Computed values

When a substitutional chromium impurity at the manganese site in GeLaMn<sub>2</sub>Si (I4mm) (sublattice concentration 1/10) is calculated with HSE, the density of states within about 0.4 eV of the Fermi level is 0.264 states/eV per atom, the spin polarisation near the Fermi level is -23.98 %, the net spin moment of the cell is 41.57 μB and the largest spin moment on one atom is 4.260 μB. When Nb<sub>3</sub>Pd<sub>8</sub>Ta (Immm) is calculated with r²SCAN, the volume is 15.9 Å³/atom. When a substitutional gold impurity at the platinum site (12-fold site) in Pt<sub>5</sub>Sn<sub>2</sub> (P4/mmm) (sublattice concentration 1/20) is calculated with GAM, the substitution energy is 0.65 eV. We ran r²SCAN on AlGaP<sub>2</sub>S<sub>6</sub>Se<sub>2</sub> (P1) and found that its mean distance from Ga to its 4 nearest neighbours is 2.330 Å. We ran LDA on NbO (Pm-3m) and found that its density of states within about 0.4 eV of the Fermi level is 0.390 states/eV per atom. We ran optPBE-vdW on a (110) film of Ta3Cr (about 9 Å thick, with W for the outermost Cr) and found that its work function is 4.91 eV. We ran GGA-PBEsol on the (0001) surface of CrAl3 (P63/mmc) (9.1 Å film) and found that its density of states within about 0.2 eV of the Fermi level is 0.540 states/eV per atom, its spin polarisation near the Fermi level is 17.78 %, its largest spin moment on one atom is 2.161 μB, its magnetocrystalline anisotropy (positive for an easy axis) is 0.022 meV/atom, its magnetocrystalline anisotropy per area of the film (positive for an easy axis) is 0.226 mJ/m² and its orbital moment of the most magnetic element is -0.006 μB. When a (010)-oriented surface of BiInSn<sub>3</sub> (P2<sub>1</sub>/m) (t<sub>film</sub> = 8.0 Å) is calculated with PBEsol+D3(BJ) (remark: doubtful: the cells may differ in a second way, such as a distortion that only some of them made, so their differences needn't come from the stated change), the density of states within about 0.2 eV of the Fermi level is 0.390 states/eV per atom. When a (001)-oriented surface of CaP<sub>2</sub>Pd<sub>4</sub> (P4<sub>2</sub>/mnm) (t<sub>film</sub> = 3.7 Å) is calculated with HISS (remark: doubtful: it includes the strain energy of another functional's geometry), the surface energy is 1.12 J/m2. When a slab model of the (100) surface of Ga<sub>2</sub>La<sub>2</sub>Mg (≈8-Å-thick layer with the outermost Ga substituted by Sn, indices in the ordered crystal's lattice basis) is calculated with vdW-DF-cx, the work function is 3.17 eV. When a neutral germanium monovacancy (site 3 of 4) in Ge<sub>7</sub>Y<sub>4</sub> (P2<sub>1</sub>) (supercell size: 44 atoms) is calculated with r²SCAN, the largest shift of a host atom is 1.812 Å. We ran GGA-PBEsol on the (100) surface plane of DyFe4Si2 (P42/mnm) (10.4 Å film) and found that its density of states within about 0.2 eV of the Fermi level is 1.585 states/eV per atom, its spin polarisation near the Fermi level is -56.55 % and its largest spin moment on one atom is 4.777 μB. When a neutral niobium monovacancy (site 3 of 3) in Nb<sub>2</sub>SSe<sub>3</sub> (P-6m2) (supercell size: 36 atoms) is calculated with HSE06+D3(BJ) (remark: doubtful: the cells may differ in a second way, such as a distortion that only some of them made, so their differences needn't come from the stated change), the density of states within about 0.4 eV of the Fermi level is 0.610 states/eV per atom. When a (110)-oriented surface of MgO<sub>4</sub>S (I4<sub>1</sub>/amd) (t<sub>film</sub> = 4.7 Å) is calculated with HSE, the electron affinity is 2.35 eV. We ran r²SCAN on a neutral palladium monovacancy (next to 11 Pd and 1 Rh) in Pd<sub>8</sub>Rh (I4/mmm) (supercell size: 27 atoms) and found that its mean outward shift of the defect site's first shell of neighbours is -0.046 Å and its largest shift of a host atom is 0.069 Å. We ran GGA-PBEsol on Ti2NbSn (Cmcm) and found that its volume is 17.5 Å³/atom. We ran r²SCAN on Mn substituting for V in V2W (Fd-3m) (1 in 16) and found that its substitution energy is 0.36 eV. When Al substituting for Si (site 4 of 4) in Sn3Si4Ge7 (Imm2) (1 in 8) is calculated with GGA-PBEsol, the density of states within about 0.4 eV of the Fermi level is 0.152 states/eV per atom. When Pb substituting for Li in LiMnO2 (Fddd) (1 in 8) is calculated with GGA-PBEsol, the net spin moment of the cell is 1 μB. When the (110) surface of Ti4NbCo5 (P4/mmm) (8.2 Å film) is calculated with GGA-PBEsol (remark: doubtful), the largest spin moment on one atom is 0.170 μB. When a neutral tin monovacancy (4-fold site) in Au<sub>3</sub>In<sub>3</sub>PdSn<sub>3</sub> (P3m1) (30-atom supercell, referenced to the pure elements) is calculated with HSE (remark: doubtful: it includes the strain energy of another functional's geometry), the defect formation energy is 1.08 eV. When K4InGa3S8 (P1) is calculated with MACE-MPA-0 (machine-learned potential), the volume is 27.3 Å³/atom. When a (10-10)-oriented surface of AlAuCa (P-62m) (t<sub>film</sub> = 18.5 Å) is calculated with r²SCAN, the density of states within about 0.2 eV of the Fermi level is 0.469 states/eV per atom. We ran GGA-PBEsol on a (001)-oriented surface of Hf<sub>2</sub>MgO<sub>5</sub> (Cmcm) (t<sub>film</sub> = 10.4 Å) and found that its ionization energy is 5.42 eV. When AlHfIr<sub>2</sub>Sr (I-4m2) is calculated with HSE, the density of states within about 0.4 eV of the Fermi level is 0.416 states/eV per atom. When a substitutional gallium impurity at the magnesium site in MgN<sub>4</sub>WZn<sub>2</sub> (I-42m) (sublattice concentration 1/5) is calculated with LDA, the calculated widest gap near the Fermi level is 2.364 eV and the calculated gap between filled and empty levels is 0.000 eV. When a (111)-oriented surface of OSn<sub>2</sub>Ti<sub>6</sub> (Fm-3m) (t<sub>film</sub> = 9.5 Å) is calculated with HSE, the work function is 4.28 eV. We ran r²SCAN on a substitutional antimony impurity at the cobalt site in L10 CoPt (sublattice concentration 1/16) (remark: doubtful: the cells may be in different spin or electronic states, so their differences needn't come from the stated change) and found that its density of states within about 0.4 eV of the Fermi level is 0.736 states/eV per atom and its spin polarisation near the Fermi level is -61.67 %. We ran HSE on a (110)-oriented surface of SnTe<sub>3</sub> (P4/mmm) (t<sub>film</sub> = 18.9 Å) and found that its calculated band gap is 0.00 eV. When a substitutional selenium impurity at the indium site in In<sub>2</sub>O<sub>7</sub>Si<sub>2</sub> (Fd-3m) (sublattice concentration 1/8) is calculated with HSE, the calculated widest gap near the Fermi level is 2.140 eV, the calculated gap between filled and empty levels is 2.140 eV, the net spin moment of the cell is 1 μB and the largest spin moment on one atom is 0.286 μB. When a neutral molybdenum monovacancy (site 2 of 4) in Mo<sub>15</sub>Nb (Pm-3m) (32-atom simulation cell, Mo-rich chemical potentials) is calculated with HSE (remark: doubtful: it includes the strain energy of another functional's geometry), the defect formation energy is 3.94 eV. We ran rev-vdW-DF2 on Bi substituting for Te in a sheet of Ga2S2Te (1 in 12) (remark: doubtful: it includes the strain energy of another functional's geometry) and found that its substitution energy is -0.08 eV.